DFT results

[DFT-PBEsol] TaRuNiAl [#99]: formation energy per atom = -0.5 eV atom⁻¹
[DFT-HSE06] Cu3AlGa2O6 [#12]: formation energy per atom = -1.7 eV atom⁻¹
[r2SCAN+SOC] Hf4CN3 [Pmmm]: formation energy per atom = -1.7 eV atom⁻¹
[DFT-HSE06] CePdAs [#194]: formation energy per atom = -1.7 eV atom⁻¹
[DFT-PBEsol] AuGeAs [R3m]: formation energy per atom = 0.1 eV atom⁻¹
[TM] Ba2In2O5 [P4/mmm]: formation energy per atom = -2.2 eV atom⁻¹
[optB88-vdW] RbCdPO4 [I-4]: formation energy per atom = -2.0 eV atom⁻¹
[DFT-r2SCAN] HfZrTiN3 [#187]: formation energy per atom = -1.8 eV atom⁻¹
[DFT (LDA)] LaCaSi4 [#191]: formation energy per atom = -0.5 eV atom⁻¹
[optB88-vdW] Ga4AlAs5 [R3m] (remark: doubtful: it includes the strain energy of another functional's geometry): formation energy per atom = -0.4 eV atom⁻¹
[DFT (LDA)] HfRhP [#189] (remark: doubtful: it includes the strain energy of another functional's geometry): formation energy per atom = -1.3 eV atom⁻¹
[DFT-PBEsol] Hf4InGaO2 [P-6m2]: formation energy per atom = -1.3 eV atom⁻¹